Calculations on Ba3Ta6Si4O26 (space group P-62m) with DFT (r2SCAN) yield a ratio of bulk to shear moduli (K/G) of 1.35, a longitudinal acoustic velocity of 6.00 km/s, a shear wave velocity of 3.66 km/s, an average sound velocity of 4.04 km/s, a Debye temperature of 499 K and a κL,min of 1.3 W/m-K. With DFT (r2SCAN), we obtain for Ca5Rh2Sn (space group I4/mcm) a mean atoms-in-molecules (AIM) basin volume for Ca of 16.3 Å³, a mean atoms-in-molecules (AIM) basin volume for Rh of 36.7 Å³ and a mean atoms-in-molecules (AIM) basin volume for Sn of 62.6 Å³.